DFT results

Q: What does DFT (PBE) give for Ga6PNAs3Sb [Cm, no. 8] (biaxially strained by +1% in the (010) plane, cell otherwise fixed)?
A: The average DOS within approximately ±0.4 eV of the Fermi level is 0.092 states/eV per atom, the strain-induced change in total energy is 2.215 meV/atom and the average in-plane stress (σ_xx + σ_yy)/2 (tensile > 0) is 1.548 GPa.

Q: What does r2SCAN meta-GGA give for Mn2AuSi [P4/mmm, no. 123]?
A: The average DOS within approximately ±0.4 eV of the Fermi level is 0.569 states/eV per atom and the maximum local spin moment is 2.965 μ_B.